A (001) thin film of In2PdSc (slab thickness of about 11 Å, surface indexed in the ordered cell) was studied in DFT-HSE06, where its workfunction equals 3.9 eV.
Within HSEsol, an Al2Au3(100) slab [Pnma] (11.9 Å thick film) is found to have a workfunction of 4.5 eV.
The point defect Cd_Sc in a sheet of scandium(III) selenide (1 in every 14 substituted) was studied in r²SCAN+rVV10 (remark: doubtful), where its workfunction equals 6.8 eV.
an AlCoTi(100) slab [Cmcm] (7.7 Å thick film) was studied in DFT-r2SCAN, where its workfunction equals 4.1 eV.
Within DFT-PBEsol, a Ti4SiC2As(11-20) slab [P-6m2] (6.2 Å thick film) is found to have a workfunction of 3.5 eV.
Within DFT-HSE06, a (110) thin film of HgPt (thickness of about 8 Å, with substitution of the outermost Hg by Mn) is found to have a workfunction of 4.4 eV.
Within BLYP, an Al3Ni2CoRu2(11-20) slab [R3m] (8.2 Å thick film) is found to have a workfunction of 4.2 eV.
an AuMn2Zr3(110) slab [P4/mmm] (6.7 Å thick film) was studied in DFT-HSE06 (remark: doubtful), where its workfunction equals 4.0 eV.
a Zn5Cu4Rh(110) slab [P4/mmm] (4.2 Å thick film) was studied in DFT-HSE06, where its workfunction equals 4.5 eV.
Within r²SCAN+SOC, the (10-10) surface of NbTi2C3 [P-3m1] (8.0 Å film) is found to have a workfunction of 4.0 eV.
a Pd6Ca2Sb(100) slab [C2/m] (19.0 Å thick film) was studied in DFT-PBEsol, where its workfunction equals 4.0 eV.
a Sn2Pd4Ca(101) slab [I4/mcm] (14.5 Å thick film) was studied in DFT-r2SCAN, where its workfunction equals 4.1 eV.
The (11-20) surface of Ni2Cu2Al3 [R3m] (6.7 Å film) was studied in MS0, where its workfunction equals 4.3 eV.
The point defect Vac_Nb (q = 0) (10-fold site) in a sheet of Nb3Se2 (45-atom supercell) was studied in DFT (LDA), where its workfunction equals 4.4 eV.
a NbZr5C5(100) slab [C2/m] (14.7 Å thick film) was studied in vdW-DF3-opt2, where its workfunction equals 3.7 eV.
a CoY3Te(110) slab [P21/m] (6.9 Å thick film) was studied in DFT (LDA), where its workfunction equals 3.4 eV.
Within r²SCAN+D3(BJ), an Ir2RuY4(10-11) slab [R-3m] (8.1 Å thick film) is found to have a workfunction of 2.7 eV.
an AlAg8(100) slab [I4/mmm] (17.1 Å thick film) was studied in HISS, where its workfunction equals 4.0 eV.
The (11-20) surface of U2AsN2 [P-3m1] (7.6 Å film) was studied in TM, where its workfunction equals 3.0 eV.
The (110) surface of Mg3RhCu2 [P4/mmm] (11.1 Å film) was studied in rev-vdW-DF2, where its workfunction equals 4.3 eV.
A (11-20) thin film of AuLaAs (thickness ≈ 9 Å, indices referred to the ordered cell, Cu substituted for the outermost Au) was studied in DFT-PBEsol, where its workfunction equals 3.4 eV.
a Ni5Pd2Fe(100) slab [I4/mmm] (5.5 Å thick film) was studied in HSE12s, where its workfunction equals 4.3 eV.
A (100) thin film of Mo4Zr (thickness ≈ 7 Å, indexed as {210} in the underlying cubic cell, Cr substituted for the outermost Mo) was studied in DFT-PBEsol, where its workfunction equals 4.5 eV.
Within DFT-HSE06, a Bi8AuNi3(0001) slab [R-3] (11.2 Å thick film) (remark: doubtful: the cells may differ in a second way, such as a distortion that only some of them made, so their differences needn't come from the stated change) is found to have a workfunction of 4.1 eV.